According to DD-RSH-CAM, an Al dopant on a Hf site in CdI2-type HfS2 has a d_min(Al–S), q = +1 of 2.28 Å, an Al displacement from the ideal lattice site, charge state +1 of 0.47 Å, a d_min(Al–S), q = -1 of 2.45 Å and an Al displacement from the ideal lattice site, charge state -1 of 0.00 Å.
According to DFT-HSE06, the Al interstitial in Ge4Se3S in P-1, triclinic (alloy with an ordered atomic arrangement) (remark: this charge state isn't settled) has a d_min(Al–S), q = +3 of 2.25 Å and a d_min(Al–S), q = +1 of 2.26 Å.
At the DD-RSH-CAM level, the Al interstitial in 3R-MoS2 in R3m, rhombohedral shows a d_min(Al–S), q = +3 of 2.38 Å and a d_min(Al–S), q = 0 of 2.40 Å.